amorphous indium gallium oxide with an atomic In:Ga ratio of 2:1, In atom (neighbours O at 2.10, 2.12, 2.13 and 2.23 Å; H at 1.79 Å; nearest metal In at 3.27 Å; 1.79 Å from the defect) at an O vacancy holding one H (charge -1; as H on metal; the missing O was bonded to 2 In and 1 Ga; nearest metals In at 1.8 Å, In at 2.2 Å, Ga at 2.9 Å, Ga at 3.2 Å and Ga at 3.2 Å)
functional: r2SCAN ΔSCF
remark: not checked against measurements; a learned potential made the glass; it may ionize in a larger cell; metals trap two of the electrons, and in HSE06 such forms are almost never as stable as charge +1; without the cell's charged background, about 0.2 eV higher per unit of positive charge
In 3d chemical shift in binding energy, referenced to the average of all In sites in the defect-free film: 0.17 eV

pseudomorphic Re film on W(100)
functional: RPBE
remark: the same calculation in r2SCAN+rVV10 missed its lab check on wetting
ΔEf (ML 1) per atom vs. unstrained bulk metal, negative for wetting: -0.39 eV
energy change per atom on transferring metal from its unstrained bulk to monolayer 2: 0.30 eV
energy change per atom on transferring metal from its unstrained bulk to monolayer 3: 0.16 eV
formation energy of the first monolayer per unit area, from the bulk metal and the bare substrate: -0.61 J m⁻²
per-atom atomization energy of the first adsorbed monolayer, to free atoms and the bare substrate: 7.43 eV
burial energy per atom of the first monolayer, below the substrate's top layer: 0.36 eV

gas-phase dissociation ZrCpH⁺ → ZrCp⁺ + H
functional: ωB97M-V//ωB97X-D3(BJ)
remark: not checked against measurements
energy of dissociation at 0 K: 2.65 eV

AlSb (F-43m), Si on Al's site, with the pure elements as reservoirs
functional: HSE
remark: not checked against measurements
formation energy with the Fermi level at midgap: 1.44 eV
ground-state defect charge for EF − EV = Eg/2: 1 e
defect formation energy at the valence band maximum (q = +1): 0.57 eV
defect formation energy at the valence band maximum (q = 0): 1.99 eV
defect formation energy at the valence band maximum (q = -1): 3.53 eV

V_O in amorphous In-Ga-Zn-O (In:Ga:Zn = 10:1:1 at. ratio), 177-atom supercell, sample 3
functional: HSE06 (relaxed in HSE06)
remark: a learned potential made the glass; not checked against measurements; corrected for the glass's own relaxation
long-range migration barrier from the lowest-energy site, charge state +2: 1.40 eV

cubic Cu (Fm3̄m, no. 225), freestanding [110]-oriented nanowire, 0.48 nm in diameter,, 4 atoms/cell, 300 K, I ∥ wire axis
functional: RPBE on rescaled r2SCAN geometries
remark: not checked against measurements
conductance in the ballistic limit: 3.00 G₀
specific ballistic conductance Gb/A: 1.22 ×10¹⁵ S/m²
ballistic conductance per unit area relative to bulk: 1.09
relative conductivity σ/σ_bulk (constant-τ approximation, same τ for both): 1.11

isolated neutral Tc–Ru atom pair, lowest potential curve found, separated-atom asymptote set to zero
functional: scalar-relativistic PBE0
remark: not checked against measurements
interatomic potential energy U(r) at r = 0.7 Å: 912.1 eV
interatomic potential energy U(r) at r = 0.8 Å: 530.2 eV
interatomic potential energy U(r) at r = 0.9 Å: 307.4 eV
interatomic potential energy U(r) at r = 1 Å: 180.7 eV
interatomic potential energy U(r) at r = 1.1 Å: 106.4 eV
interatomic potential energy U(r) at r = 1.2 Å: 61.94 eV

gaseous HO2⁻, singlet, anion of: hydroperoxyl radical
functional: ωB97X-D3(BJ)
zero-point energy: 0.364 eV

amorphous In-Ga-Zn-O (In:Ga:Zn = 3:1:1), O atom (bonded to 1 In and 2 Ga; 2.42 Å from the defect) at an O vacancy holding one H (charge -1; as H on metal; the missing O was bonded to 3 In and 1 Ga; nearest metals Ga at 1.7 Å, In at 2.4 Å, In at 2.6 Å, In at 2.9 Å and In at 3.4 Å)
functional: r²SCAN
remark: not checked against measurements; a learned potential made the glass; it may ionize in a larger cell; metals trap two of the electrons, and in HSE06 such forms are almost never as stable as charge +1; includes a lasting rearrangement of the glass; without the cell's charged background, about 0.2 eV higher per unit of positive charge; with the core hole its sign may differ
initial-state O 1s core-level binding energy shift relative to the O average in the defect-free film: -0.24 eV
initial-state O 1s core-level binding energy shift relative to the same atom in the defect-free structure: -0.46 eV

porous organosilicate glass (SiCOH) with two methyl groups to three Si (modelled as Si27C18O45H54), reaction Si-O + HCl → Si-Cl + H-O of one molecule with one Si-O bond, at one 1.62 Å bond picked as typical, with the attacked Si bonded to 3 O and 1 C, and the leaving O to 2 Si at an angle of 150° to the bond, in the product
functional: r2SCAN+rVV10
remark: the glass is a bond-switching model
Si···O separation of the attacked centre and the leaving atom: 3.27 Å
interatomic distance from the attacked Si center to the Cl of the reacting molecule: 2.05 Å
d(Cl_molecule–H_transferred): 3.02 Å
distance between the leaving-group oxygen and the transferring hydrogen: 0.97 Å

hexagonal MoP (P6̄m2, no. 187), vacancy-assisted cobalt migration, substitutional on the P site, paired with a P vacancy, chemical potentials limited by the elemental phases or spontaneous vacancy formation, competing compounds neglected
functional: r²SCAN
remark: this method missed its lab check; an upper bound; diffusion in real samples may be far faster
Mo-rich activation energy for diffusion via equilibrium vacancies: 3.63 eV
P-rich activation energy for diffusion via equilibrium vacancies: 5.04 eV

gas-phase reaction e + Ru(OH) → Ru⁺ + OH + 2e
functional: B2GP-PLYP-D3(BJ)//ωB97X-D3(BJ)
remark: not checked against measurements; an atom's spin-orbit lowering may be too small
reaction threshold energy from thermochemistry at 0 K: 10.41 eV